tantalum titanium carbide TaTiC2 (space group P4/mmm), +2.4% uniaxial deformation along [100]
functional: PET-OMat-S (machine-learned potential)
total energy per atom referenced to zero strain: 8.120 meV/atom
σ_uniaxial (tensile > 0): 10.11 GPa

intermetallic Mn2PtPd5 (space group P4/mmm), +0.8% biaxial strain parallel to (110)
functional: PET-OMat-S (machine-learned potential)
total energy per atom referenced to zero strain: 1.475 meV/atom
average in-plane stress (tensile positive): 1.949 GPa

ordered Hf0.5Zr0.5O2 (space group Pc), -1% biaxial strain parallel to (100)
functional: MACE-MPA-0 (machine-learned potential)
total energy per atom referenced to zero strain: 2.917 meV/atom
average in-plane stress (tensile positive): -3.935 GPa

intermetallic PtAu (space group P-6m2), +1% uniaxial deformation along [0001]
functional: EAM (force field)
total energy per atom referenced to zero strain: 0.844 meV/atom
σ_uniaxial (tensile > 0): 1.681 GPa

ordered Sn0.2Si0.8C (space group P3m1), (0001) plane strained biaxially by -3.6%, remaining dimensions unchanged
functional: GFN1-xTB (tight binding)
total energy per atom referenced to zero strain: 54.15 meV/atom
average in-plane stress (tensile positive): -22.37 GPa

Pb3C2Ge (space group P3m1), +1.5% biaxial strain parallel to (0001)
functional: MACE-MPA-0 (machine-learned potential)
total energy per atom referenced to zero strain: 1.654 meV/atom
average in-plane stress (tensile positive): 0.723 GPa

rutile (titanium dioxide), (001) plane strained biaxially by +1%, remaining dimensions unchanged
functional: DFT-PBEsol
total energy per atom referenced to zero strain: 2.590 meV/atom
average in-plane stress (tensile positive): 4.431 GPa

zinc silicon nitride (space group P3m1), +2.4% biaxial strain parallel to (0001)
functional: DFT-PBE
total energy per atom referenced to zero strain: 13.82 meV/atom
average in-plane stress (tensile positive): 8.359 GPa

intermetallic PdAuSn8 (space group C222), shear strain of +1.12% between the [001] and [100] directions
functional: PET-OMAD-S (machine-learned potential)
total energy per atom referenced to zero strain: 0.337 meV/atom
tangential stress: 0.401 GPa

monoclinic indium niobate, shear strain of +1.8% between the [001] and [010] directions
functional: PET-OMat-S+D3(BJ) (machine-learned potential)
total energy per atom referenced to zero strain: 0.805 meV/atom
tangential stress: 1.152 GPa

PtNi3GeSi3 (space group Pm), +3% biaxial strain parallel to (010)
functional: PET-MAD-S 1.6 (machine-learned potential)
total energy per atom referenced to zero strain: 11.98 meV/atom
average in-plane stress (tensile positive): 4.839 GPa

wurtzite SiGe (space group P63mc), -1.6% biaxial strain in the (0001) plane
functional: PET-OMat-S (machine-learned potential)
total energy per atom referenced to zero strain: 6.533 meV/atom
average in-plane stress (tensile positive): -3.085 GPa